Calculated properties

clean (111) surface of copper, reaction [C6H6N]* + HfCpCl3 → Cl* + [C6H6N]Hf(C5H5)Cl2 (HfCpCl3 = trichloro(cyclopentadienyl)hafnium) at a full inhibitor layer of aniline (bound by aniline → C6H6N* + ½ H2; 5.4 per nm²), less one molecule per cell,, 1.48 nm² supercell, gas pressure 10 Pa / transition-state theory on optB88-vdW//r2SCAN+rVV10 (remark: not checked against measurements; a lower path may exist; with estimated vibrations) / log10 of the first-order rate constant for reaction of the adsorbed species, in s⁻¹, at 250 °C -13.7